Formula & Space group & System & Method & Result \\
\hline
TaOI2 & C2/m, no. 12 & T = 600 K & r2SCAN+rVV10 & median v_g (heat carriers, highest-κ direction) 5.0 km s⁻¹; median τ of heat-carrying phonons along the κ_max direction 3.5 ps \\
SrCuScSe3 & Cmcm, no. 63 & T = 300 K & DFT (r2SCAN) & median group speed of heat-carrying modes in the direction of poorest heat conduction 2.0 km s⁻¹; median lifetime of the phonons responsible for heat conduction along the hardest heat-flow direction 16 ps \\
Rb2MnSe2 & Ibam, no. 72 & T = 300 K & r2SCAN+rVV10 & median v_g (heat carriers, highest-κ direction) 1.3 km s⁻¹; median τ of heat-carrying phonons along the κ_max direction 5.6 ps \\
Al3Te3I & Pnma, no. 62 & T = 300 K & r2SCAN+rVV10 & median v_g (heat carriers, highest-κ direction) 1.3 km s⁻¹; median τ of heat-carrying phonons along the κ_max direction 15 ps \\
ZnSiP & C2/m & at 600 K & DFT (r2SCAN) & median group speed of heat-carrying modes in the direction of poorest heat conduction 1.6 km s⁻¹; median lifetime of the phonons responsible for heat conduction along the hardest heat-flow direction 6.4 ps \\
orthorhombic arsenic anhydride & - & T = 300 K & DFT (r2SCAN) & median group speed of heat-carrying modes in the direction of poorest heat conduction 1.9 km s⁻¹; median lifetime of the phonons responsible for heat conduction along the hardest heat-flow direction 4.4 ps \\
BiCuO3 & P21/c & at 600 K & DFT (r2SCAN) & median v_g (heat carriers, highest-κ direction) 1.4 km s⁻¹; median τ of heat-carrying phonons along the κ_max direction 5.2 ps \\
SrBi2Te4 & R-3m, no. 166 & T = 300 K & r2SCAN+rVV10 & median group speed of heat-carrying modes in the direction of poorest heat conduction 0.70 km s⁻¹; median lifetime of the phonons responsible for heat conduction along the hardest heat-flow direction 37 ps \\